Q: What does SevenNet-0+D3(BJ) (machine-learned potential) give for CdCs₂Te₂O₆ [R3̄m, no. 166]?
A: The lowest optical phonon frequency at Γ (imaginary shown as negative) is 47.05 cm^-1.